Computed values

crystal & system & theory & remark & E$_{TS}$ − E$_{IS}$, with the adsorbed reactant as initial state [eV] \\
\hline
CHCHCHC* dissociation to CCHCHC* + H* at the (0001) surface of ruthenium & - & rev-vdW-DF2 & this method missed its lab check & 0.32 \\
HCl* → Cl* + H* on Cl-precovered Ir(111) (6.8 Cl atoms/nm²) & surface cell area 1.03 nm² & r2SCAN+rVV10//rev-vdW-DF2 & the same calculation in rev-vdW-DF2 missed its lab check on clean surfaces' barriers; an adsorbed state may be short-lived & 0.02 \\
the reaction cyclo[CCHCHCHCHCH]* → cyclo[CCCHCHCHCH]* + H* on Mo(321) & - & rev-vdW-DF2 & this method missed its lab check & 0.51 \\
reaction Rh(hfac)* → Rh* + hfac* on Rh(111) & hfac: hexafluoroacetylacetonate & RPBE//rev-vdW-DF2 & - & 0.54 \\